Simulation summary

Within HISS, Pt$_4$P$_3$N$_5$ (R3, No. 146) (remark: doubtful: it includes the strain energy of another functional's geometry) is found to have an enthalpy of mixing ΔH$_{mix}$ from the Pa$\bar{3}$ end members PtN$_2$ and PtP$_2$ of 42.44 meV per atom.